DFT results

PBEsol gives Lu3ScS4 (Pm-3m, cubic) (remark: doubtful: it includes the strain energy of another functional's geometry) an alloy formation enthalpy from the Fm-3m parent compounds ScS and LuS of 4.197 meV atom⁻¹.